Computed values

Q: What does hybrid DFT (HSE06) give for a (11-20)-oriented Ba1 Gd1 O2 surface (space group No. 166) (film thickness 3.5 Å)?
A: The DOS within ~0.2 eV of E_F is 0.227 states/eV per atom, the spin polarisation in the vicinity of the Fermi level is 62.27 % and the largest single-site spin moment (m_max) is 6.950 Bohr magnetons.

Task: estimate the BEEF-vdW result for the (001) surface of PtPd8 (space group I4/mmm) (7.8 Å film).
Answer: work function 5.35 eV

Task: estimate the r2SCANh result for Tl2GeF6 (thallium hexafluorogermanate) (space group No. 225).
Answer: calculated largest E_g near the Fermi energy 5.971 eV and calculated E_gap (HOMO-LUMO) 5.971 eV

Task: estimate the DFT (r2SCAN) result for the point defect Be_Pt in Cu3Au-type Pt3Sn (dopant: Be, 8.33%).
Answer: DOS within ~0.4 eV of E_F 0.342 states/eV per atom

Q: What does DFT (r2SCAN) give for the neutral point defect Zn_Mg (site 1 of 3) in Mg7 Zn1 (space group No. 187) (cell size N_atoms = 48) (remark: doubtful)?
A: The DOS within ~0.4 eV of E_F is 0.305 states/eV per atom.

Task: estimate the DFT-PBEsol result for the neutral point defect Fe_Ga (site 2 of 3) in Fe6 Ga6 Y1 (space group No. 71) (cell size N_atoms = 26).
Answer: mean outward NN displacement Δr around the defect -0.029 Å and maximum displacement of a host atom from its unrelaxed position 0.081 Å

Q: What does hybrid DFT (HSE06) give for a (101)-oriented Fe1 O1 Pd1 Te1 surface (space group No. 129) (film thickness 3.5 Å)?
A: The calculated E_gap is 0.00 eV.

Q: What does r2SCAN+rVV10 give for the point defect Ti_Ta in D022 TaPd3 (space group No. 139) (site fraction 1/9)?
A: The DOS within ~0.4 eV of E_F is 0.368 states/eV per atom.

Q: What does hybrid DFT (HSE06) give for a (10-10)-oriented Al3 Ca2 Rh1 surface (space group No. 194) (film thickness 4.8 Å)?
A: The calculated E_gap is 0.00 eV.

Task: estimate the DFT-PBEsol result for Al substituting for Si in Ta2MoSi2 (space group P4/mbm) (1 in 12).
Answer: DOS within ~0.4 eV of E_F 0.592 states/eV per atom

Q: What does MACE-MPA-0 (machine-learned potential) give for the neutral point defect Ni_La in Ga4 La2 Ni3 Pd1 (space group No. 115) (30-atom host supercell, chemical potentials taken from the elemental phases)?
A: The defect formation energy is 3.61 eV.

Q: What does PBEsol+DMFT give for Co1 O6 Ru1 Sr1 (space group No. 149)?
A: The largest long-lived d-shell local moment in the paramagnetic state is 0.849 Bohr magnetons and the largest instantaneous d-shell magnetic moment is 1.835 Bohr magnetons.